First-principles data

Q: What does revPBE give for a neutral Sr vacancy in BaSrTi2O6 (R3m) (40-atom cell, from the pure elements) (remark: doubtful: it includes the strain energy of another functional's geometry)?
A: The formation energy is 8.31 eV.

Task: estimate the r2SCAN result for an orthorhombic CaPtGa(010) slab (Pnma) (6.6 Å thick film).
Answer: work function 3.29 eV

Q: What does optB88-vdW give for tetragonal TaMoN (P4/nmm)?
A: The near-Fermi-level density of states (DOS, window half-width ≈ 0.2 eV) is 0.276 states/eV per atom.

Task: estimate the MACE-MPA-0 (machine-learned potential) result for a neutral Ni vacancy in cubic Be4NiSi (F-43m) (24-site supercell, all Δμ = 0 relative to the elemental phases).
Answer: formation energy 2.34 eV

Q: What does PBE give for rhombohedral ZnHfO3 (R3c)?
A: The ΔHf is -2.68 eV atom⁻¹.

Task: estimate the PBEsol+D3(BJ) result for a rhombohedral ordered Cd0.5Zn0.5Te(11-20) slab (R3m) (4.5 Å thick film) (remark: doubtful: it includes the strain energy of another functional's geometry).
Answer: surface energy γ 0.42 J/m²

Q: What does LAK give for the (100) surface of stishovite (SiO2) (P42/mnm) (14.7 Å film)?
A: The E_vac − E_VBM is 9.09 eV.
In experiments on SiO2 (amorphous), the ionisation energy is 9.4 eV.

Task: estimate the PET-OMat-S (machine-learned potential) result for an orthorhombic TiNbAl4(010) slab (Amm2) (3.9 Å thick film).
Answer: surface energy γ 1.83 J/m²

Q: What does MS2 give for a 2D sheet of TiMoTe4?
A: The work function is 5.21 eV.

Q: What does EAM (force field) give for the (110) surface of AlCu (P4/mmm) (7.9 Å film)?
A: The surface energy γ is 1.43 J/m².

Q: What does PBEsol give for trigonal ordered CdSe0.25Te0.75 (P3m1)?
A: The lattice constant a is 4.522 Å and the c-axis lattice parameter is 14.80 Å.

Q: What does vdW-DF-cx give for an orthorhombic AgSi4(100) slab (Fmmm) (9.8 Å thick film) (remark: doubtful: it includes the strain energy of another functional's geometry)?
A: The surface energy γ is 0.58 J/m².

Task: estimate the r²SCAN+rVV10 result for a neutral Se vacancy in TaMoS2Se2 (P-6m2) (24-atom cell, from the pure elements) (remark: doubtful: it includes the strain energy of another functional's geometry).
Answer: formation energy 3.14 eV

Task: estimate the r2SCAN result for the (111) surface of L12 Pd3Fe (Pm-3m) (4.4 Å film) (remark: doubtful: it includes the strain energy of another functional's geometry).
Answer: surface energy γ 1.58 J/m²

Q: What does PBE give for a neutral Sb-on-Se antisite defect (site 2 of 2) in a sheet of BiSb3Te4Se2 (20-atom supercell) (remark: doubtful: the moment doesn't fit the electron count, so bands are partly filled on this k-mesh)?
A: The net μ_spin per cell is 0.768 μ_B and the largest on-site spin moment is 0.085 μ_B.

Q: What does PBE+rVV10L give for ZnSnO3 (C2/m) (remark: doubtful)?
A: The hole eff. mass (directional harmonic avg.) is 3.323 m_e.